Compound & Functional & Remark & Energy of formation [eV/atom] \\
\hline
amorphous Si64Sc27Sr9 oxynitride with 32% N & r2SCAN meta-GGA & a learned potential made the glass & -2.513 \\
non-crystalline Si–Al–Ti–O (22.7 at.% Si, 9.4 at.% Al, 2.8 at.% Ti and 65.1 at.% O) & r2SCAN meta-GGA & a learned potential made the glass & -2.966 \\
non-crystalline Si–Y–Al–O (18.2 at.% Si, 14.9 at.% Y, 3.3 at.% Al and 63.6 at.% O) & r2SCAN meta-GGA & a learned potential made the glass & -3.295 \\
non-crystalline Si–Sr–Sc–O–N (26.5 at.% Si, 7.3 at.% Sr, 4.6 at.% Sc, 50.5 at.% O and 11.1 at.% N) & r2SCAN meta-GGA & a learned potential made the glass & -2.709 \\
non-crystalline SiAsTeS (atomic ratio Si:As:Te:S = 9:35:43.7:12.3) & r2SCAN+D3 & a learned potential made the glass & -0.012 \\
amorphous As21Si10Se42.8Te26.2 & r2SCAN+D3 & a learned potential made the glass & -0.083 \\
non-crystalline Si–Y–O–N (25.7 at.% Si, 12.7 at.% Y, 43.7 at.% O and 17.9 at.% N) & r2SCAN meta-GGA & a learned potential made the glass & -2.620 \\
non-crystalline Mg–Si–O–N (24.3 at.% Mg, 20.7 at.% Si, 33.5 at.% O and 21.4 at.% N) & r2SCAN meta-GGA & a learned potential made the glass & -2.159 \\
amorphous Si62Y27Ta11 oxide & r2SCAN meta-GGA & a learned potential made the glass & -3.135 \\
non-crystalline Si–Al–Y–O–N (30.7 at.% Si, 2.5 at.% Al, 2.5 at.% Y, 55.3 at.% O and 9 at.% N) & r2SCAN meta-GGA & a learned potential made the glass & -2.659 \\
non-crystalline GeSiTeSe (atomic ratio Ge:Si:Te:Se = 32:10:36.5:21.5) & r2SCAN+D3 & a learned potential made the glass & -0.053 \\
non-crystalline Si–Ta–O–N (18.1 at.% Si, 14.8 at.% Ta, 55 at.% O and 12.1 at.% N) & r2SCAN meta-GGA & a learned potential made the glass & -2.512 \\
non-crystalline Si–Al–Y–Mg–O–N (20.2 at.% Si, 9.4 at.% Al, 4.1 at.% Y, 3.7 at.% Mg, 58.8 at.% O and 3.8 at.% N) & r2SCAN meta-GGA & a learned potential made the glass & -2.931 \\
amorphous As25Si15Se37.8Te22.2 & r2SCAN+D3 & a learned potential made the glass & -0.103 \\
non-crystalline GeSbTe (atomic ratio Ge:Sb:Te = 23:17:60) & r2SCAN+D3 & a learned potential made the glass & 0.017 \\
non-crystalline Si–Mg–La–O (29 at.% Si, 3.8 at.% Mg, 2.1 at.% La and 65 at.% O) & r2SCAN meta-GGA & a learned potential made the glass & -2.965 \\
amorphous Al41Mg37Si22 oxide & r2SCAN meta-GGA & a learned potential made the glass & -2.998 \\
amorphous As43Si8Se26.9S22.1 & r2SCAN+D3 & a learned potential made the glass & -0.128 \\
amorphous Sb25Te66Se9 & r2SCAN+D3 & a learned potential made the glass & 0.007 \\
non-crystalline Si–Mg–O–N (25.5 at.% Si, 14.9 at.% Mg, 47.1 at.% O and 12.5 at.% N) & r2SCAN meta-GGA & a learned potential made the glass & -2.478 \\
amorphous Si56La30Al14 oxide & r2SCAN meta-GGA & a learned potential made the glass & -3.199 \\
non-crystalline Si–Al–Ti–O–N (31.7 at.% Si, 3 at.% Al, 2.2 at.% Ti, 44.8 at.% O and 18.3 at.% N) & r2SCAN meta-GGA & a learned potential made the glass & -2.316 \\
non-crystalline GeSbTeSe (atomic ratio Ge:Sb:Te:Se = 21:14:16.9:48.1) & r2SCAN+D3 & a learned potential made the glass & -0.136 \\
non-crystalline Si–Ta–O–N (23.5 at.% Si, 9.2 at.% Ta, 61.9 at.% O and 5.4 at.% N) & r2SCAN meta-GGA & a learned potential made the glass & -2.734 \\